Calculated properties

Q: What does binary-encounter-Bethe (BEB) theory on Hartree-Fock orbitals with an ωB97M-V threshold give for gaseous GeMe3(NMe2) (name: (dimethylamino)trimethylgermane) (remark: not checked against measurements)?
A: The electron-impact TICS at 8 eV is 0.0278 Å², the electron-impact TICS at 10 eV is 0.436 Å², the electron-impact TICS at 12 eV is 0.965 Å², the electron-impact TICS at 15 eV is 2.49 Å², the electron-impact TICS at 20 eV is 6.99 Å² and the electron-impact TICS at 30 eV is 13.6 Å².